DFT results

monoclinic ordered Ga0.5Al0.5B2N3 [Cm, No. 8] / LDA / calculated maximum gap around the Fermi energy: 4.322 eV / calculated HOMO-LUMO energy gap ΔE_HL: 4.322 eV
monoclinic La2Y2N3F3 [Pm, No. 6] / HSE / calculated maximum gap around the Fermi energy: 2.254 eV / calculated HOMO-LUMO energy gap ΔE_HL: 2.254 eV
Mg2CdZnTe4 [P3m1] / HSE06@PBE / calculated maximum gap around the Fermi energy: 1.827 eV / calculated HOMO-LUMO energy gap ΔE_HL: 1.827 eV
rhombohedral NaCrSe2 [R-3m, No. 166] / HSE / calculated maximum gap around the Fermi energy: 1.424 eV / calculated HOMO-LUMO energy gap ΔE_HL: 1.424 eV / largest atomic spin magnetic moment: 3.058 μ_B; vs lab value: ordered moment 2.3 μB (for Cr, neutron diffraction)